Calculated properties

| compound | space group | case | functional | remark | result |
|---|---|---|---|---|---|
| clean Cu(111) surface | - | C atom (in C3H7Cl2Si; bonded to 3 H and C) of reacted Si(nPr)Cl3 (split into C3H7Cl2Si (on Cu) and Cl (on Cu)), coverage = 1.14/nm2 | RPBE ΔSCF on r2SCAN+rVV10 geometries | not checked against measurements; other products may be lower; the hole is probably overscreened in this small cell; a charge-transfer final state, so the main line may lie higher | core-level C 1s binding-energy shift (relative to C bonded to 3 H and C in gaseous Si(nPr)Cl3, after adding the adsorbate-free surface's work function) -1.56 eV |
| low-density a-InGaZnO4 containing one V_O, ρ = 5.53 g cm⁻³ | - | simulation cell of 168 atoms, sample ID 2 | HSE06 + transition-state theory with r2SCAN prefactors | a learned potential made the glass; not checked against measurements | Ea of defect diffusion in charge state +2, 100–400 °C 1.53 eV; log10 of the frequency factor D0 for diffusion in cm²/s, charge +2, 100–400 °C -2.5 |
| In-Ga-Zn oxide (amorphous, 1:3:2 metal atomic ratio) | - | Ga atom (bonded to 4 O; 3.22 Å from the defect) at an O vacancy holding one H (charge +1; as H on metal; the missing O was bonded to 1 In, 1 Ga and 2 Zn; nearest metals Ga at 1.8 Å, Zn at 1.9 Å, In at 2.4 Å, Zn at 2.6 Å and Ga at 3.6 Å) | r2SCAN meta-GGA | not checked against measurements; a learned potential made the glass; without the cell's charged background, about 0.2 eV higher per unit of positive charge; with the core hole its sign may differ | Ga 1s binding energy shift without final-state effects, relative to the Ga average in the defect-free film -0.04 eV; initial-state contribution to the Ga 1s binding energy shift, referenced to the same atom with no defect present -0.13 eV |
| nitrogen occupying one zirconium site in a single layer of β-ZrNCl in vacuum | - | - | r2SCAN+rVV10+SOC | one charge is never the lowest in HSE06 (negative U); such values missed their lab check | transition level ε(+1/0) measured from the VBM 1.34 eV; transition level ε(+1/0) measured down from the CBM 0.85 eV; (+1/0) charge transition level relative to the vacuum level -5.60 eV; transition level ε(0/−1) measured from the VBM 0.81 eV; transition level ε(0/−1) measured down from the CBM 1.38 eV; (0/-1) charge transition level relative to the vacuum level -6.14 eV |
| scandium trialuminide | #221 | Ni diffusion via vacancies, substituting for Al, as a complex with a vacant Al site | r2SCAN meta-GGA | not checked against measurements; activation energies built on it missed their lab check | migration barrier in all three dimensions 1.21 eV; highest saddle-point energy for solute jumps, relative to the most stable solute–vacancy pair 1.20 eV |
| unsupported 6-cation-layer (001) slab cleaved from ferroelectric o-HfO2 (Pca21) | - | polar c axis, 1×2 supercell, 2 OH⁻ adsorbed on the positive surface and as many H⁺ on the negative, 2 In substituting for Hf and 1 O vacancy, all per 52 Å² cell, dopants in the central layers | PBEsol on r2SCAN+rVV10 geometries | not checked against measurements | solution energy (taking up bixbyite In2O3 and giving off monoclinic HfO2) 0.123 eV per In |
| gas-phase dissociative electron attachment e⁻ + TiCp2Cl2 → TiCp2Cl + Cl⁻ | - | - | PBE0-D3(BJ)//ωB97X-D3(BJ) | not checked against measurements | thermodynamic threshold energy at 0 K -0.44 eV |
| non-crystalline Al2O3 carrying 7.2 fluorine atoms per nm² of surface | - | Cl atom (bonded to Al; one of 2 alike) of intact adsorbed AlCl3, coverage = 0.90/nm2 | HSE06 ΔSCF on r2SCAN+rVV10 geometries | its lab check passed, but had no case like this; one small patch, and a learned potential made the glass; the surface is metastable, as it has a lower form; a bond of the surface opens | Cl 2p3/2 BE (vs. E_vac of the adsorbate-free surface, one-point calibration to experiment) 205.14 eV |
| indium arsenide | #216 | Ti substituting for In at the (111) coherent twin boundary, rotational twin, charge state +1 | r2SCAN meta-GGA | - | Bader charge on Ti at the site closest to the fault plane 1.55 e; dNN(Ti), site closest to fault plane 2.489 Å; Bader charge of Ti far from the fault 1.55 e; shortest interatomic distance to Ti at a site far from the fault 2.496 Å |
| the second transition state in the aqueous oxidation of the Si-Si bond of Si(SiH3)2(OH)-SiH3 (a cluster model of silicon) by peracetic acid with HF | - | 3 further explicit waters, etchant at 1 mol/L, its parts already together, multistep oxidation; at this point: Si-O forms, Si-Si breaks and O-O breaks | ωB97M-V/SMD//B3LYP-D4 | - | Si-Si Wiberg bond order (bond to the leaving group) 0.79; charge of the central Si in Knizia's intrinsic atomic orbital scheme 0.74 e; IAO-derived partial atomic charge on the Si being displaced 0.32 e |
| Si | Fd-3m | cleavage through a sheet of interstitial H in the (111) plane, 7.8 H per nm² or 1 per primitive cell of the plane, neutral cell, cut between atomic planes 2.36 Å apart | r2SCAN meta-GGA | the guests' form in the crystal is probably only metastable | largest magnetic moment on any atom after rigid separation by 0.65 Å 0.21 μB; largest magnetic moment on any atom after rigid separation by 0.9 Å 0.24 μB; largest magnetic moment on any atom after rigid separation by 1.4 Å 0.26 μB; largest magnetic moment on any atom after rigid separation by 2.2 Å 0.26 μB; largest local moment μ_max in the unrelaxed, widely separated halves 0.26 μB |
| amorphous In-Ga oxide (In:Ga = 1:5) | - | Ga atom (neighbours O at 1.90, 1.92, 1.97, 1.99 and 2.03 Å; nearest metal Ga at 2.85 Å; 4.62 Å from the defect) at interstitial H (charge 0; as unbonded H; nearest metals Ga at 2.2 Å, Ga at 2.9 Å, Ga at 3.0 Å, Ga at 3.1 Å and Ga at 3.1 Å) | r2SCAN meta-GGA | a learned potential made the glass; this method's Ga and In couplings were 30 to 70% too small in two measured radicals; the isotropic part lacks core polarization; this form is never the stable one in HSE06 | isotropic component of the ⁶⁹Ga hyperfine coupling tensor 9.2 MHz; principal value of A(⁶⁹Ga) with the smallest magnitude 7.8 MHz; gallium-69 principal hyperfine parameter A of intermediate magnitude 7.9 MHz; principal value of A(⁶⁹Ga) with the largest magnitude 12.0 MHz |